Simulation summary

Sr2Ni2Ga3 (C2/m) was studied in r2SCAN meta-GGA, where its average QTAIM atomic volume of Sr equals 20.1 Å³, its average QTAIM atomic volume of Ni equals 18.4 Å³ and its average QTAIM atomic volume of Ga equals 21.3 Å³.
Na₂RuO₆H₆ (No. 147) was studied in r²SCAN+rVV10, where its average QTAIM atomic volume of Na equals 8.0 Å³, its average QTAIM atomic volume of Ru equals 11.0 Å³, its average QTAIM atomic volume of O equals 15.4 Å³ and its average QTAIM atomic volume of H equals 2.1 Å³.
Within r2SCAN meta-GGA, Au₄ScY₃ (No. 123) is found to have an average QTAIM atomic volume of Y of 15.5 Å³, an average QTAIM atomic volume of Sc of 11.2 Å³ and an average QTAIM atomic volume of Au of 29.7 Å³.
Within r²SCAN+rVV10, C₁₂H₈O₁₄Sr₂ (No. 2) is found to have an average QTAIM atomic volume of Sr of 16.4 Å³, an average QTAIM atomic volume of H of 2.9 Å³, an average QTAIM atomic volume of C of 7.2 Å³ and an average QTAIM atomic volume of O of 16.6 Å³.
Within r2SCAN meta-GGA, SnInAu₄Mg₂ (No. 166) is found to have an average QTAIM atomic volume of Mg of 6.0 Å³, an average QTAIM atomic volume of Au of 25.8 Å³, an average QTAIM atomic volume of In of 17.1 Å³ and an average QTAIM atomic volume of Sn of 19.9 Å³.
Within r2SCAN meta-GGA, Sr(NO2)2·H2O (P21) is found to have an average QTAIM atomic volume of Sr of 16.7 Å³, an average QTAIM atomic volume of N of 11.2 Å³, an average QTAIM atomic volume of H of 2.0 Å³ and an average QTAIM atomic volume of O of 15.6 Å³.
Within r2SCAN meta-GGA, Sc₆TeO₁₂ (No. 148) is found to have an average QTAIM atomic volume of Sc of 8.5 Å³, an average QTAIM atomic volume of Te of 8.4 Å³ and an average QTAIM atomic volume of O of 13.1 Å³.
MgSnAs₂O₈ (No. 12) was studied in r2SCAN meta-GGA, where its average QTAIM atomic volume of Mg equals 4.9 Å³, its average QTAIM atomic volume of Sn equals 9.8 Å³, its average QTAIM atomic volume of As equals 7.7 Å³ and its average QTAIM atomic volume of O equals 14.6 Å³.
C10H6N2S2 (C2/c) was studied in r²SCAN+rVV10, where its average QTAIM atomic volume of C equals 9.7 Å³, its average QTAIM atomic volume of H equals 6.1 Å³, its average QTAIM atomic volume of N equals 16.3 Å³ and its average QTAIM atomic volume of S equals 24.9 Å³.
Within r²SCAN+rVV10, TlSmGeS4 (P21/m) is found to have an average QTAIM atomic volume of Tl of 29.9 Å³, an average QTAIM atomic volume of Sm of 17.9 Å³, an average QTAIM atomic volume of Ge of 11.9 Å³ and an average QTAIM atomic volume of S of 28.7 Å³.
VCrY₂O₈ (No. 22) was studied in r²SCAN+U, where its average QTAIM atomic volume of Y equals 12.0 Å³, its average QTAIM atomic volume of Cr equals 7.6 Å³, its average QTAIM atomic volume of V equals 7.4 Å³ and its average QTAIM atomic volume of O equals 15.0 Å³.
In₄Y₂La₅ (No. 10) was studied in r2SCAN meta-GGA, where its average QTAIM atomic volume of La equals 29.9 Å³, its average QTAIM atomic volume of Y equals 19.5 Å³ and its average QTAIM atomic volume of In equals 37.7 Å³.
CuPd₂Hf₃ (No. 123) was studied in r2SCAN meta-GGA, where its average QTAIM atomic volume of Hf equals 14.6 Å³, its average QTAIM atomic volume of Pd equals 21.8 Å³ and its average QTAIM atomic volume of Cu equals 18.0 Å³.
Within r²SCAN+rVV10, AgSb (No. 63) is found to have an average QTAIM atomic volume of Ag of 18.4 Å³ and an average QTAIM atomic volume of Sb of 26.4 Å³.
Within r²SCAN+rVV10, C₈H₁₆N₆O₆S₂ (No. 2) is found to have an average QTAIM atomic volume of C of 9.1 Å³, an average QTAIM atomic volume of H of 3.5 Å³, an average QTAIM atomic volume of O of 17.7 Å³, an average QTAIM atomic volume of N of 16.4 Å³ and an average QTAIM atomic volume of S of 5.2 Å³.
Within r2SCAN meta-GGA, LuEuLiSe₃ (No. 12) is found to have an average QTAIM atomic volume of Li of 3.9 Å³, an average QTAIM atomic volume of Eu of 20.8 Å³, an average QTAIM atomic volume of Lu of 14.5 Å³ and an average QTAIM atomic volume of Se of 35.2 Å³.
Within r2SCAN meta-GGA, Al₃ZnTi₁₂ (No. 123) is found to have an average QTAIM atomic volume of Ti of 14.6 Å³, an average QTAIM atomic volume of Zn of 21.7 Å³ and an average QTAIM atomic volume of Al of 22.3 Å³.
Within r2SCAN meta-GGA, FeNb4C2S4 (P2/m) is found to have an average QTAIM atomic volume of Fe of 10.3 Å³, an average QTAIM atomic volume of Nb of 11.7 Å³, an average QTAIM atomic volume of C of 11.9 Å³ and an average QTAIM atomic volume of S of 20.9 Å³.
LiPbClF2 (Cmcm) was studied in r2SCAN meta-GGA, where its average QTAIM atomic volume of Li equals 3.3 Å³, its average QTAIM atomic volume of Pb equals 22.0 Å³, its average QTAIM atomic volume of Cl equals 32.1 Å³ and its average QTAIM atomic volume of F equals 15.1 Å³.
SrMn(CO3)2 (R-3) was studied in r²SCAN+U, where its average QTAIM atomic volume of Sr equals 17.1 Å³, its average QTAIM atomic volume of Mn equals 10.0 Å³, its average QTAIM atomic volume of C equals 3.3 Å³ and its average QTAIM atomic volume of O equals 14.6 Å³.
Ag₂BaSiSe₄ (No. 121) was studied in r²SCAN+rVV10, where its average QTAIM atomic volume of Ag equals 23.0 Å³, its average QTAIM atomic volume of Ba equals 27.0 Å³, its average QTAIM atomic volume of Si equals 8.1 Å³ and its average QTAIM atomic volume of Se equals 31.1 Å³.
PbMo3O6(PO4)2 (P21/m) was studied in r²SCAN+U, where its average QTAIM atomic volume of Pb equals 21.4 Å³, its average QTAIM atomic volume of Mo equals 9.9 Å³, its average QTAIM atomic volume of P equals 2.7 Å³ and its average QTAIM atomic volume of O equals 15.0 Å³.
Mo₅W₆Nb (No. 71) was studied in r2SCAN meta-GGA, where its average QTAIM atomic volume of Nb equals 13.5 Å³, its average QTAIM atomic volume of W equals 17.0 Å³ and its average QTAIM atomic volume of Mo equals 15.2 Å³.
CsLaTa2O7 (P4/mmm) was studied in r2SCAN meta-GGA, where its average QTAIM atomic volume of Cs equals 34.4 Å³, its average QTAIM atomic volume of La equals 17.3 Å³, its average QTAIM atomic volume of Ta equals 9.4 Å³ and its average QTAIM atomic volume of O equals 14.7 Å³.
Au₄LaGe₂ (No. 65) was studied in r2SCAN meta-GGA, where its average QTAIM atomic volume of La equals 22.0 Å³, its average QTAIM atomic volume of Au equals 21.1 Å³ and its average QTAIM atomic volume of Ge equals 17.1 Å³.
Within r²SCAN+rVV10, VCe₂Tl₃Se₆ (No. 12) is found to have an average QTAIM atomic volume of Tl of 30.4 Å³, an average QTAIM atomic volume of Ce of 20.6 Å³, an average QTAIM atomic volume of V of 12.3 Å³ and an average QTAIM atomic volume of Se of 32.1 Å³.
Within r2SCAN meta-GGA, Al₃ZnPd₆ (No. 11) is found to have an average QTAIM atomic volume of Pd of 18.6 Å³, an average QTAIM atomic volume of Zn of 11.2 Å³ and an average QTAIM atomic volume of Al of 6.6 Å³.
Ni5Ge2 (C2/c) was studied in r2SCAN meta-GGA, where its average QTAIM atomic volume of Ni equals 10.9 Å³ and its average QTAIM atomic volume of Ge equals 12.6 Å³.
ordered K₀.₅Na₀.₅W₀.₇₅Mo₀.₂₅O₃ (No. 38) was studied in r²SCAN+U, where its average QTAIM atomic volume of K equals 15.2 Å³, its average QTAIM atomic volume of Na equals 8.7 Å³, its average QTAIM atomic volume of W equals 9.1 Å³, its average QTAIM atomic volume of Mo equals 10.5 Å³ and its average QTAIM atomic volume of O equals 13.1 Å³.
Within r²SCAN+U, MoUBaO₆ (No. 15) is found to have an average QTAIM atomic volume of Ba of 26.2 Å³, an average QTAIM atomic volume of U of 14.7 Å³, an average QTAIM atomic volume of Mo of 11.1 Å³ and an average QTAIM atomic volume of O of 16.6 Å³.
BeZn₂Cl₆ (No. 15) was studied in r²SCAN+rVV10, where its average QTAIM atomic volume of Zn equals 12.2 Å³, its average QTAIM atomic volume of Be equals 1.8 Å³ and its average QTAIM atomic volume of Cl equals 31.3 Å³.
Within r2SCAN meta-GGA, V₈C₃N₂ (No. 12) is found to have an average QTAIM atomic volume of V of 10.3 Å³, an average QTAIM atomic volume of C of 10.4 Å³ and an average QTAIM atomic volume of N of 9.6 Å³.